Computed values

Q: What does r²SCAN give for YPd$_2$GaSi (No. 129)?
A: The mean atoms-in-molecules (AIM) basin volume for Y is 15.5 Å3, the mean atoms-in-molecules (AIM) basin volume for Pd is 21.0 Å3, the mean atoms-in-molecules (AIM) basin volume for Ga is 15.9 Å3 and the mean atoms-in-molecules (AIM) basin volume for Si is 14.9 Å3.